CoPd3 (space group P4/nmm) was studied in MS0, where its magnetic moment per atom equals 0.73 μB/atom. In experiments on CoPd3 (phase not stated), the saturation moment per atom is 0.85 μB (extrapolated to 0 K and infinite field, magnetic induction). Sr2SnIrO6 (space group C2/m) was studied in r²SCAN+D3(BJ), where its magnetic moment per atom equals 0.10 μB/atom. FeCo5Al4 (space group P4/mmm) (at 5 GPa) was studied in GGA-PBEsol, where its magnetic moment per atom equals 0.50 μB/atom. Within HSE12s, PuIr3B2 (space group P6/mmm) (+0.8% biaxial strain in the (0001) plane) is found to have a magnetic moment per atom of 0.92 μB/atom. Within GGA-PBEsol, Co2Pt3Ni2 (space group I4mm) (+2.4% uniaxial strain along [110]) is found to have a magnetic moment per atom of 0.85 μB/atom. chromium monophosphide (space group I4_1md) (on the lattice of VP) was studied in GGA-PBEsol, where its magnetic moment per atom equals 0.23 μB/atom. dibarium ferrite (space group P4/mmm) was studied in AM05+SOC (remark: not the ground state), where its magnetic moment per atom equals 0.90 μB/atom. Co3PtNi2 (space group P2/m) was studied in HSE (remark: doubtful: the cell isn't fully relaxed), where its magnetic moment per atom equals 1.41 μB/atom. potassium hexachlororuthenate(IV) (space group P-3m1) was studied in HSE12s, where its magnetic moment per atom equals 0.22 μB/atom. TiCoNi2Ge2 (space group P4mm) (on the lattice of TiPdNi2Ge2) was studied in optB86b-vdW, where its magnetic moment per atom equals 0.36 μB/atom. cesium vanadium trichloride (space group P6_3/mmc) (+1.5% biaxial strain in the (0001) plane, other dimensions held) was studied in M06-SX (remark: doubtful: the run may have ended in a false, metastable or unconverged electronic or spin state), where its magnetic moment per atom equals 0.50 μB/atom. Gd2CN2O2 (space group P-3m1) was studied in DD-RSH-CAM, where its magnetic moment per atom equals 2.00 μB/atom.